amorphous indium gallium zinc oxide with an atomic ratio of In:Ga:Zn = 1:1:4, O atom (bonded to 4 Zn; to 1 Ga and 3 Zn without the defect; 2.60 Å from the defect) at an O vacancy (charge +2; the missing O was bonded to 1 Ga and 3 Zn; nearest metals Zn at 2.2 Å, Zn at 2.4 Å, Ga at 2.4 Å, Zn at 2.6 Å and Ga at 3.1 Å); HSE06 on r2SCAN geometries (remark: such values missed their lab check; a learned potential made the glass; the sign means little, as η is near 1); quadrupole coupling C_Q of ¹⁷O: -1.95 MHz
one Y atom on free-standing graphene with a four-atom hole (one C and its three neighbours) whose 6 rim atoms each carry one H; RPBE on r2SCAN+rVV10 geometries (remark: not checked against measurements; leaving the opening costs more); barrier to pass through the sheet from where it lands: 0.58 eV
gaseous ZrCp2Me⁺, cation of: bis(cyclopentadienyl)(methyl)zirconium; ωB97M-V//ωB97X-D3(BJ); ground-state spin multiplicity: 1
the reaction Si3H8* → SiH3SiHSiH3* + H* on Si-terminated tetragonal WSi2(112); rev-vdW-DF2; Si-H distance in the transition state (breaking bond): 1.63 Å; magnitude of the transition state's imaginary frequency (rigid slab): 178 cm-1; net Bader charge on the adsorbate in the transition state: -0.11 e; zero-point correction to the forward barrier: -0.07 eV
F_O in amorphous In-Ga-Zn-O (In:Ga:Zn = 4:1:1), on the oxygen site formerly bound to gallium at 2.00 Å, zinc at 2.07 Å and indium at 2.27 and 2.30 Å, Fermi energy at the conduction band edge, with respect to ½F2 and ½O2; HSE06 (remark: a learned potential made the glass; not checked against measurements; one site in one model); formation energy (charge +1): -1.69 eV
amorphous indium gallium zinc oxide with an atomic ratio of In:Ga:Zn = 2:1:3, Ga atom (bonded to 4 O; 3.68 Å from the defect) at interstitial H (charge -1; as a hydroxyl; nearest metals Zn at 2.4 Å, Zn at 2.6 Å, In at 2.7 Å, In at 2.7 Å and Zn at 2.8 Å); r2SCAN (remark: such values missed their lab check; a learned potential made the glass; it may ionize in a larger cell; metals trap two of the electrons, and in HSE06 such forms are almost never as stable as charge +1; includes a lasting rearrangement of the glass); quadrupole coupling C_Q of ⁷¹Ga: 20.5 MHz; field-gradient asymmetry η: 0.26
(0001) face of beta-Si3N4 carrying 6.0 NH2 and 6.0 NH groups per square nanometer, etch step (*N)2(*NH)SiH + HF(g) → (*N)2(*NH)SiF + H2(g) (HF replacing H), cell area 1.50 nm²; HSE06-D3(BJ)//r2SCAN+rVV10 with a ωB97M-V cluster correction (remark: not checked against measurements); adsorption energy before reaction (negative if bound): -0.49 eV; reaction energy (from the separated reactants to the separated products): -1.53 eV; reaction energy (from the separated reactants to the adsorbed products, before desorption): -1.60 eV; desorption energy of the gaseous product: 0.08 eV
gaseous Pt(CO)2(PF3)⁺, doublet, cation of: dicarbonyl(trifluorophosphine)platinum; ωB97X-D3(BJ); Hirshfeld charge on the Pt atom: 0.31 e; Hirshfeld charge on each carbonyl ligand: 0.18 e; Hirshfeld charge on the trifluorophosphine ligand: 0.33 e; Hirshfeld spin population on the Pt atom: 0.61; Hirshfeld spin population on each carbonyl ligand: 0.11; Hirshfeld spin population on the trifluorophosphine ligand: 0.17
antipolar orthorhombic (Pbca) HfO2 with Ti on 25% of the cation sites, stress-free, one quasi-random Hf24Ti8O64 cell; r2SCAN+rVV10 (remark: not checked against measurements); energy relative to the polar Pca21 phase: -11.5 meV per formula unit
ferroelectric orthorhombic hafnium oxide, H-N pair (H(i)–N(O)), most stable geometry for each charge state; DD-r2SCAN (remark: not checked against measurements); relaxation volume (charge +2, Fermi level at the valence band top): 6.5 Å³; relaxation volume (charge +2, Fermi level at the conduction band bottom): 10.1 Å³; slope of the formation energy with tensile biaxial strain in the (001) plane (charge +2, Fermi level at the valence band top): -98 meV/%; slope of the formation energy with tensile strain under uniaxial stress along [100] (charge +2, Fermi level at the valence band top): -24 meV/%
clean W(110) surface, surface W atom (bonded to 10 W, and to N of the adsorbate; 0.2 Å above the adsorbate-free surface's top heavy atom; one of 3 alike) beside intact adsorbed HfCp(NMe2)3, adsorbed at an areal density of 0.88/nm²; RPBE ΔSCF on r2SCAN+rVV10 geometries (remark: its lab check passed, but had no case like this); core-level W 4f7/2 binding energy (from the Fermi level, calibrated to one measured line): 31.31 eV; core-level W 4f7/2 binding-energy shift (relative to the substrate's own line): -0.08 eV
[SiO(H2SiO4)(OH)2]2- in aqueous media, tetrahedral, singlet, ligand bound by 1 O, protonated at O ×2; ligand, in any protonation state: silicate; B3LYP-D4/C-PCM with no outer waters; bond length from Si to the ligand's O: 1.672 Å; bond length from Si to oxo: 1.572 Å; shortest bond length from Si to hydroxide: 1.666 Å; longest bond length from Si to hydroxide: 1.683 Å
the reaction CH3NHCH2* → CH3NHCH* + H* on Mo(110); RPBE//rev-vdW-DF2; activation barrier from the adsorbed reactant: 0.58 eV
zinc-blende SiGe, vacancy-P pair (VSi–PGe), an ordered alloy, charge -2, spin 1/2, about Cs symmetry, nucleus: Si with 4 Ge at 2.40 to 2.42 Å, 6.32 Å from the atom with the most spin, mean of 2 alike; r2SCAN on HSE06 geometries (remark: the isotropic part lacks core polarization); isotropic ²⁹Si hyperfine coupling a: -15.2 MHz; axial ²⁹Si hyperfine coupling b (A∥ = a + 2b): -2.42 MHz
the aqueous cleavage of the Si-O bond of SiF3-OSiH3 (a cluster model of SiO2) by NH2O⁻, 3 further explicit waters, etchant at 1 mol/L, associative path; ωB97M-V/SMD//B3LYP-D4 (remark: this method missed its lab check; the change with temperature is unreliable); Gibbs energy barrier at 80 °C (largest rise from the reactants or any minimum reached first): 57.7 kJ/mol; log10 of the Eyring rate per bond in s⁻¹ (80 °C, 1 mol/L of etchant): 4.3
amorphous indium gallium zinc oxide with an atomic ratio of In:Ga:Zn = 4:2:3, O atom (neighbours Ga at 1.89 Å (which has 5 O), In at 2.08 Å (6 O), In at 2.12 Å (6 O); 2.73 Å from the defect) at interstitial H (charge -1; as H on metal; nearest metals In at 1.7 Å, In at 2.4 Å, In at 3.1 Å, Zn at 3.3 Å and Zn at 3.6 Å); r2SCAN (remark: such values missed their lab check; a learned potential made the glass; usually not the lowest form at this charge); quadrupole coupling C_Q of ¹⁷O: 3.39 MHz; field-gradient asymmetry η: 0.66
dissociative electron attachment to gas-phase TaOI2 yielding O⁻ and TaI2; ωB97M-V//ωB97X-D3(BJ) (remark: not checked against measurements; a ground state's spin is unsure); thermochemical threshold energy at 0 K: 6.63 eV
isolated system of one neutral cesium atom and one neutral osmium atom, lowest-lying state found, measured from the free-atom dissociation limit; scalar-relativistic LDA (remark: not checked against measurements; lacks spin-orbit coupling, which matters here); interaction energy (2 Å apart): 0.692 eV; interaction energy (2.2 Å apart): -1.079 eV; interaction energy (2.4 Å apart): -1.948 eV; interaction energy (2.6 Å apart): -2.215 eV
CH3N* → CH3* + N* on Ir(111); harmonic transition-state theory on optB88-vdW//rev-vdW-DF2 (remark: the same calculation in rev-vdW-DF2 missed its lab check on barriers); log10 of the forward rate constant in s⁻¹ (200 °C): -5.0; log10 of the forward rate constant in s⁻¹ (300 °C): -1.8; log10 of the forward rate constant in s⁻¹ (400 °C): 0.5; log10 of the backward rate constant in s⁻¹ (300 °C, per site at unit coverages): 0.0
gas-phase dissociative ionization e⁻ + AlMe(OMe)2 → AlMe(OMe) + OCH3⁺ (rearranged) + 2 e⁻; CCSD(T)//ωB97X-D3(BJ) (remark: not checked against measurements); thermochemical threshold energy at 0 K: 12.15 eV
aqueous conversion of [Co(C4H5NO4)(H2O)3] (octahedral, quartet, ligand bound by 1 amine N and 2 carboxyl O) to [Co(C4H5NO4)(H2O)4] (octahedral, quartet, ligand bound by 1 amine N and 1 carboxyl O), balanced by liquid water; ligand, in any protonation state: iminodiacetate; PBE0-D3(BJ)/SMD//B3LYP-D4 with no outer waters (remark: not checked against measurements); standard Gibbs energy change at 25 °C: 34.6 kJ/mol
polar orthorhombic (Pca21) HfO2 with La on 12.5% of the cation sites, Ti on 6.25% of the cation sites and compensating vacancies on 3.12% of the O sites, stress-free, one quasi-random Hf26La4Ti2O62 cell; HSE06 (remark: the polar phase is strongly distorted); mean static permittivity (at fixed strain): 24.9; static permittivity along the long axis a (at fixed strain): 20.7; static permittivity along b (at fixed strain): 26.4; static permittivity along the polar axis c (at fixed strain): 27.6
the reaction CHNH* → CNH* + H* on Co(0001); harmonic transition-state theory on RPBE//rev-vdW-DF2; log10 of the forward rate constant in s⁻¹ (200 °C): 7.2; log10 of the forward rate constant in s⁻¹ (300 °C): 8.3; log10 of the forward rate constant in s⁻¹ (400 °C): 9.1; log10 of the backward rate constant in s⁻¹ (300 °C, per site at unit coverages): 5.1
RuSi in Pm-3m, (111) surface, 16.8 Å slab, relaxed in the 1×1 cell, cut between atomic planes 0.84 Å apart, with Ru outermost on one side and Si on the other, on the side cut with Ru outermost, for the outermost Ru atom; r2SCAN; outward displacement from the bulk site: -0.19 Å; lateral displacement from the bulk site: 0.00 Å; Bader charge: -0.72 e; shortest Ru-Si distance: 2.32 Å
amorphous indium gallium zinc oxide with an atomic ratio of In:Ga:Zn = 1:4:1, O atom (bonded to 3 Ga; 2.33 Å from the defect) at interstitial H (charge +1; as a hydroxyl; nearest metals Ga at 2.5 Å, In at 2.7 Å, Ga at 2.8 Å, In at 3.1 Å and Ga at 3.2 Å); HSE06 on r2SCAN geometries (remark: such values missed their lab check; a learned potential made the glass); quadrupole coupling C_Q of ¹⁷O: 4.98 MHz
formation of CH3CH(CH3)CH3* and TiCl3* from Ti(CH3CH(CH2)CH3)Cl3* and H* on the Al termination of Al3Ti(110); harmonic transition-state theory on r2SCAN+rVV10//rev-vdW-DF2 (remark: the same calculation in rev-vdW-DF2 missed its lab check on barriers; may include the slab's own magnetism); log10 of the backward rate constant in s⁻¹ (300 °C, per site at unit coverages): 1.7
wurtzite GaN with In on 16.7% of the cation sites, (0001) film at +1% biaxial strain, one quasi-random Ga40In8N48 cell, single domain; r2SCAN+rVV10 (remark: not checked against measurements); elastic constant C11: 316 GPa; elastic constant C12: 118 GPa; elastic constant C13: 96 GPa; elastic constant C33: 342 GPa; elastic constant C44: 88 GPa
an O vacancy in amorphous In-Ga-Zn oxide (In:Ga:Zn = 1:2:1), mean over 6 sites with 1 In + 2 Ga around the O site, Fermi level at the conduction band minimum, against ½O2; HSE06 (remark: a learned potential made the glass; not checked against measurements); formation energy (charge +2): 3.39 eV
periclase (magnesium oxide), Na substitutional on Mg (NaMg); HSE06 (remark: a further charge may be stable; not checked against measurements); highest stable charge: 0.00 e; lowest stable charge: -1 e
cleavage of the SiF–NH2 bond in gas-phase SiF(NH2); PBE0-D3(BJ)//ωB97X-D3(BJ) (remark: not checked against measurements); bond dissociation energy at 0 K: 4.51 eV
amorphous MoO3 with 4.1 OH/nm² (model of the native oxide on Mo), MoOCl4 adsorbed, surface cell area 1.46 nm²; transition-state theory on rev-vdW-DF2//r2SCAN+rVV10 (remark: not checked against measurements; one patch of a glass that a learned potential made); Arrhenius activation energy of molecular desorption (250 °C): 0.67 eV; log10 of the rate constant of molecular desorption in s⁻¹ (150 °C): 9.1; log10 of the rate constant of molecular desorption in s⁻¹ (250 °C): 10.6; log10 of the rate constant of molecular desorption in s⁻¹ (350 °C): 11.6; log10 of the rate constant of molecular desorption in s⁻¹ (450 °C): 12.4
Ca/Zr co-doped rocksalt AlN with 4.17% Ca and 4.17% Zr on the cation sites, fully relaxed, single Al44Ca2Zr2N48 SQS; LDA (remark: not checked against measurements); lattice constant a: 4.082 Å